Computed values

Within r2SCAN meta-GGA, an In atom (with a share of the trapped electrons; neighbours O at 2.12, 2.21, 2.24 and 2.42 Å; nearest metal In at 2.77 Å; 4.03 Å from the defect) at interstitial H (charge -1; as a hydroxyl; nearest metals Zn at 2.4 Å, Zn at 2.4 Å, Ga at 2.5 Å, In at 2.9 Å and Ga at 2.9 Å) in InGaZnO4 in a low-density amorphous state at 5.53 g/cm³ (remark: such values missed their lab check, which had only other elements; a learned potential made the glass; metals trap two of the electrons, and in HSE06 such forms are almost never as stable as charge +1; includes a lasting rearrangement of the glass) is found to have a ¹¹⁵In quadrupolar coupling constant C_Q of -340 MHz and an EFG asymmetry parameter η of 0.15.